MgAu8(001) (C2/m) by r²SCAN → specific surface energy 0.8 J m⁻²
Rb2Li3InS4 (P4_222) by r²SCAN → magnetic moment 0.0 Bohr magnetons per atom
Ca3SbO (Pm-3m) by PBE → cell volume per atom 22 Å3/atom
GdLu2Cd3 (Cmcm) by r²SCAN → cell volume per atom 26 Å3/atom
CsSrAl5Sn (P4/nmm) by r²SCAN+rVV10 → formation enthalpy -0.2 eV per atom
ScNiP (Pnma) by r²SCAN → formation enthalpy -1.3 eV per atom
Ruddlesden-Popper Sr2TiO4 (I4/mmm) by an optimally tuned hybrid (PBE-based, with a spin-orbit correction) → calculated difference between the minimum direct gap and the fundamental gap with the optimally tuned hybrid functional 0.16 eV
Mg2CuIn (Fm-3m) by r²SCAN → formation enthalpy 0.0 eV per atom
TiOBr2 (C2) by DD-r²SCANH with spin-orbit coupling → calculated energy gap 2.9 eV
Y5Ni2Pb (Pmmn) by r²SCAN → formation enthalpy -0.4 eV per atom
CaAl12Si4O27 (P-3), neutral Si vacancy by r²SCAN → net moment change per monovacancy (ΔM_vac) 0.00 μ_B
PbZrSi2O8(100) (I-4m2) by band alignment in G0W0 (on r²SCAN's bands) → ionization energy (G0W0) 9.40 eV, G0W0 electron affinity of the most stable surface 5.86 eV
Rb2CaMgCl6 (P-3m1) by r²SCAN+rVV10 → cell volume per atom 28 Å3/atom
SrCa2SnO(110) (P4/mmm), another cut by r²SCAN → specific surface energy 1.2 J m⁻²
HfSiO4 (I4_1/amd) by HSE06 → calculated minimum direct energy gap 7.66 eV
ThNi (Pnma), (101) surface, no spin by PBE → specific surface energy 1.3 J m⁻²